DFT results

Pa2Os (I4/mcm) by r²SCAN+rVV10 -> net spin moment 0.0 μB per atom
C6 Cr23 (No. 225) by r²SCAN, with independent particles -> extinction coefficient k of the film at 193 nm 2.36, film n at 193 nm 1.56